DFT results

[PBE+D3(BJ)] Zr₂SnPtS₈ (C2/m, monoclinic): energy relative to the composition-weighted average of ZrPtS₄ and ZrSnS₄ in their P2/m forms = 3.731 meV per atom
[r2SCAN meta-GGA] Li3BiS3 (R3c), Pb substituting for Bi, 25% Pb: net magnetic moment of the simulation cell (spin only) = 1 μ_B, maximum site-projected spin moment = 0.179 μ_B
[PET-MAD-S 1.6 (machine-learned potential)] Cd3SeTe2 (Imm2), (010) surface, 20.6 Å film: γ_surf = 0.3 J/m²
[r2SCAN meta-GGA] Ir2NiSi6 (I4/mmm) (remark: doubtful: it includes the strain energy of another functional's geometry): heat of formation = -0.5 eV/atom
[DFT (PBE)] Ga₅P₂As₂Sb (I-4m2, tetragonal): hole conductivity effective mass (directional harmonic mean) = 0.108 m_0
[DFT (PBE)] PtCuGaAs(11-20) (P3m1, trigonal), 7.6 Å thick film: electronic DOS in a window of about ±0.2 eV centered on the Fermi energy = 0.409 states/eV per atom
[PET-OMat-S (machine-learned potential)] FeSi-type osmium monosilicide(001), 9.5 Å thick film: γ_surf = 2.6 J/m²
[PET-OMat-S (machine-learned potential)] SnSi3C2Ge2 (P3m1): isotropic shear modulus μ (Hill approximation) = 36.51 GPa, E_VRH = 96.88 GPa, second-order elastic constant C11 = 154.0 GPa, second-order elastic constant C12 = 56.02 GPa, second-order elastic constant C13 = 53.92 GPa, second-order elastic constant C33 = 209.9 GPa
[DFT (PBE)] K₄ZnP₂ (R-3m, rhombohedral): theoretical minimum vertical band gap = 1.166 eV
[r²SCANh] GeSb2Se2Te2 (R3m): theoretical electronic band gap = 0.6 eV
[DFT (PBE)] hexagonal iron germanide(10-10) (P6/mmm, hexagonal), 10.0 Å thick film: average nearest-neighbor distance = 2.430 Å, separation of the film's two opposite outermost atomic planes = 8.670 Å, shortest interatomic distance d_min = 2.371 Å
[rev-vdW-DF2] WMoSe2Te2 (Cm), sheet, 1 layer: IP = 5.1 eV